Calculated properties

α-cristobalite SiO2(101) with 4.9 single silanols per nm², reaction O-Ti(OEt)3* + H → O-Ti(OEt)2* + EtOH (ligand's removal by a hydrogen atom; following O-H* + Ti(OEt)4 → O-Ti(OEt)3* + EtOH; the grafted Ti is bonded to one O of the surface), 1.63 nm² cell by RPBE//r2SCAN+rVV10 (remark: not checked against measurements) -> activation energy from the adsorbed state 0.19 eV, ΔE‡ relative to separated reactants 0.34 eV, Ea,rev (from adsorbed products) 0.93 eV, overall activation energy (maximum energy increase from any state to any later state, including desorption) 0.34 eV